Simulation summary

C18H12Br4 (P-1) / M06-HF / calculated Eg^dir 6.739 eV
Pb2Cd2SnS5 (I4mm), +0.5% biaxial strain in the (110) plane / HSE06 / calculated Eg^dir 1.049 eV / E_strain 0.207 meV/atom / direction-averaged in-plane stress σip (positive for tension) 0.447 GPa
CuGa2PS2 (I-4m2), +4.5% uniaxial strain along [001] / HSE06 / calculated Eg^dir 1.644 eV / directionally averaged hole effective mass (harmonic mean) 0.403 m_0
POCl3 (Pmn21), at 1.5 GPa / HSE06+D3 / calculated Eg^dir 6.519 eV / median energy of optical transitions 11.98 eV